First-principles data

crystal; space group; case; theory; remark; result; experiment
HfAgZn; P-6m2; -; WC+SOC; -; "density of states within about 0.2 eV of the Fermi level 0.525 states/eV per atom; mean Fermi velocity 4.983 10⁵ m/s"; -
Ga5AlSb6; Pmm2; -; HSEsol+SOC; -; theoretical band gap 0.65 eV; -
AgCd2BO4; I-42m; lattice parameters set to AgZn2BO4 values; PBEsol; doubtful: the gap is so narrow that the bands may be crossed or inverted; theoretical band gap 0.09 eV; -
CdI2Cl; C2; -; LDA; -; "hole mass (harmonic mean over directions) 0.735 m_e; shear modulus (Hill average) 3.43 GPa; Young's modulus (Hill average) 9.38 GPa; highest zone-centre vibration of the computed cell 239.7 cm⁻¹; Poisson's ratio (Hill average) 0.366; longitudinal speed of sound in a polycrystal 1.865 km/s"; -
ordered BeTe0.5S0.5; P2/m; -; mBEEF; -; electron effective mass 0.49 electron masses; -
CaHfO3; C2/m; -; r²SCAN; -; static dielectric constant 12.2; -
RbNaS; P4/nmm; -1% uniaxial strain along [001]; PBEsol; -; "lattice constant a 4.667 Å; lattice constant c 7.466 Å; density 2.870 g/cm³; mean distance to the nearest neighbour 2.966 Å; shortest distance from Rb to its first shell of neighbours 3.292 Å; longest distance from Rb to its first shell of neighbours 3.508 Å"; unstrained RbNaS (anti-PbFCl, P4/nmm): a = 4.711, c = 7.56 Å
Cu; Fm-3m; -; optB86b-vdW; -; theoretical band gap 0.00 eV; band gap = 0 eV (a metal, no gap)
BeAl2Te3Se; P1; uniaxial ε_[100] = +3%, ε⊥ = 0; HSE06; -; theoretical band gap 2.45 eV; -
Na2CuPS4; I-42m; -; PET-OMat-S (machine-learned potential); without LO-TO splitting; highest zone-center phonon 503 cm⁻¹; -
YZn2SbO6; R3; -; SevenNet-0 (machine-learned potential); -; "shear modulus (Hill average) 57.63 GPa; Young's modulus (Hill average) 152.6 GPa; elastic constant C11 247.1 GPa; elastic constant C12 126.3 GPa; elastic constant C13 95.61 GPa; elastic constant C33 188.6 GPa"; -
ordered Cd0.5Zn0.5S; Pmn21; lattice parameters set to CdZnSe2 values; HSE06; -; theoretical band gap 2.13 eV; -
Pb4Cd2Se5Te; P-3m1; -; MACE-MPA-0 (machine-learned potential); -; volume 28.8 Å³ per atom; -
ordered Mg0.5Cd0.5S; P-4m2; -; TPSS; -; volume 24.5 Å³ per atom; -
TaSi4GeC4; Cm; -; r²SCAN; -; volume 12.6 Å³ per atom; -
Ga4AsPSb2; I-4; +1.5% uniaxial strain along [100], other dimensions held; HSE06; -; theoretical band gap 1.09 eV; -
NaCaAs; F-43m; -; PET-OMAD-S (machine-learned potential); -; volume 27.1 Å³ per atom; -
TiNiIrSn; I-4m2; -; r²SCAN; doubtful: differences from other cells or methods may come from unequal k-meshes, smearings or other settings; lowest optical phonon at the zone centre (negative if imaginary) 125.8 cm⁻¹; -
V3Ta2WC6; P4mm; -; HSE12; -; theoretical band gap 0.00 eV; -
AuLi; P213; -; HSE12; -; density of states within about 0.2 eV of the Fermi level 0.202 states/eV per atom; -
HfTi2Fe; Immm; -; MACE-MPA-0 (machine-learned potential); -; "shear modulus (Hill average) 55.47 GPa; Young's modulus (Hill average) 146.8 GPa; Poisson's ratio (Hill average) 0.324; longitudinal speed of sound in a polycrystal 4.992 km/s; transverse speed of sound in a polycrystal 2.550 km/s; elastic Debye temperature 337.1 K"; -
L12 Ni3Ge; Pm-3m; (111)-plane biaxial strain: -1.5%; r²SCAN; without LO-TO splitting; highest zone-center phonon 318 cm⁻¹; -
Zr4Si3GeTe2Se2; Fmm2; -; SG4; doubtful: it relaxed to a cell whose proportions differ from the given one's by over 8%; energy of mixing from Zr2Si2TeSe and Zr2Ge2TeSe in the P4mm structure 2.628 meV/atom; -
In3Al4P4As3; R3m; -; AK13; -; theoretical band gap 1.97 eV; -
Na2Ag2Br3I; C2; -; r2SCAN+D3(BJ)-ATM; -; "mean electronic relative permittivity 3.068; long-wavelength refractive index (mean over directions) 1.752"; -
PbNi2Sn2O7; I4/mmm; lattice parameters set to BaNi2Sn2O7 values; PBEsol+U; -; magnetic moment 0.33 μB per atom; -
Sc2AsSe; P4/mmm; -; r²SCAN; -; "resistivity from phonons at 300 K (in the basal plane) 21.64 μΩ cm; resistivity from phonons at 300 K (along c) 18.83 μΩ cm; electron-phonon coupling constant λ 0.312; electrons' mean free path at 300 K 7.721 nm"; -
LuH2I; R-3m; -; rVV10; -; volume 17.0 Å³ per atom; -
MoNi2; P6/mmm; -; HSE06; -; elastic Debye temperature 460.3 K; -
TiMoNi; Fmmm; -; AM05; -; density of states within about 0.2 eV of the Fermi level 1.098 states/eV per atom; -
BaSrAsBr; R3m; -; HSE06; -; volume 36.4 Å³ per atom; -
InSnSb; P3m1; -; HSEsol+SOC; -; theoretical band gap 0.00 eV; -